First-principles data

[PBEsol] Pt3Ge2Si2 in P-1, Ga substituting for Ge, 1 in 10: substitutional energy = -0.16 eV
[BEEF-vdW] Hf3ZrO in #166, Ti_Zr defect, 1 out of 7 (remark: doubtful: it includes the strain energy of another functional's geometry): substitutional energy = 0.20 eV
[PBEsol] Mn2CoB2 in #65, Ni_Co defect, 1 out of 6: substitutional energy = 0.06 eV
[PBEsol] monoclinic Sr2SiO4, Na_Sr defect (8-fold site), 1 out of 8: substitutional energy = 4.76 eV
[MACE-MPA-0 (machine-learned potential)] beta-WB in #63, Ti_W defect, 1 out of 14: substitutional energy = -2.10 eV
[MACE-MPA-0 (machine-learned potential)] Zr4RhCu3 in #166, Au_Rh defect, 1 out of 4: substitutional energy = 0.81 eV
[PET-OMat-S (machine-learned potential)] IrNi3Ge2 in #26, Si_Ge defect (next to 4 Ir and 5 Ni), 1 out of 8: substitutional energy = -0.96 eV
[PBEsol] YSi3 in #139, W_Y defect (17-fold site), 1 out of 8: substitutional energy = 3.77 eV
[HSE06] Cu5Si in #8, Ge_Si defect, 1 out of 6: substitutional energy = 0.23 eV
[PBEsol] Hf2PdAl3 in #194, Si_Al defect, 1 out of 18: substitutional energy = -0.35 eV
[HSE06] HfNb2C2 in #12, Y_Hf defect, 1 out of 7: substitutional energy = 1.09 eV
[HSE06] ZrCo2Zn in #123, Mg_Zn defect, 1 out of 8: substitutional energy = 0.30 eV
[HSE06] RhCoAl2 in #225, Fe_Co defect, 1 out of 8: substitutional energy = 0.58 eV
[MACE-MPA-0 (machine-learned potential)] Hf2S in #194, Sr_Hf defect, 1 out of 16: substitutional energy = 2.07 eV
[AM05] BaWN3 in #1, S_N defect (site 5 of 6), 1 out of 18 (remark: doubtful: it includes the strain energy of another functional's geometry): substitutional energy = 0.52 eV
[PBEsol] TiIrCoAl in #99, Cu_Ir defect, 1 out of 8: substitutional energy = 1.20 eV
[HSE06] ZrWN in #129, F_N defect, 1 out of 8: substitutional energy = 0.94 eV
[optB88-vdW] Mg2C3 in C2/m, B substituting for C (5-fold site), 1 in 36 (remark: doubtful: it includes the strain energy of another functional's geometry): substitutional energy = 1.10 eV
[r2SCAN+SOC] Ta2AlC MAX phase in #194, Sb_Ta defect, 1 out of 16: substitutional energy = 5.31 eV
[PET-OMAD-S (machine-learned potential)] Pb3SnS4 in #11, Li_Pb defect (site 2 of 3), 1 out of 12: substitutional energy = -0.98 eV
[SevenNet-l3i5 (machine-learned potential)] LaRu4Cu3O12 in #204, F_O defect, 1 out of 24: substitutional energy = -0.60 eV
[HSE06] In7As5Sb2 in I-4m2, Sn substituting for In (site 4 of 4), 1 in 14: substitutional energy = 1.09 eV
[r2SCAN+rVV10] Mo3VS4Se4 in #44, Fe_Mo defect (next to 4 S and 2 Se), 1 out of 6: substitutional energy = 1.79 eV
[mBEEF] 1T-TiSe2 in P-3m1, Mn substituting for Ti, 1 in 9 (remark: doubtful: it includes the strain energy of another functional's geometry): substitutional energy = 1.98 eV
[HSE06] BaGe7P12 in #148, Pb_P defect (site 1 of 2), 1 out of 24 (remark: doubtful: it includes the strain energy of another functional's geometry): substitutional energy = 1.69 eV
[r2SCAN] ordered W1.5Mo1.5Al in #25, Si_Al defect (site 1 of 2), 1 out of 8: substitutional energy = -0.16 eV
[PET-OMat-S (machine-learned potential)] hexagonal V5Si3, Ti_V defect (15-fold site), 1 out of 20: substitutional energy = -0.50 eV
[r2SCAN] Pd4In3 in #148, Zn_In defect, 1 out of 12: substitutional energy = 0.17 eV
[r2SCAN] Al6Ge5 in R-3c, Cd substituting for Ge (6-fold site), 1 in 20: substitutional energy = 1.44 eV
[PBEsol] La2IrPt3Ga4 in #21, Zn_Ga defect (site 2 of 3), 1 out of 12: substitutional energy = 0.53 eV
[HSE06] Ti4SnTe8 in #166, Sb_Te defect (4-fold site), 1 out of 16 (remark: doubtful: it includes the strain energy of another functional's geometry): substitutional energy = 0.63 eV
[HSE06] HfNi4Au in F-43m, Li substituting for Ni, 1 in 16: substitutional energy = 0.20 eV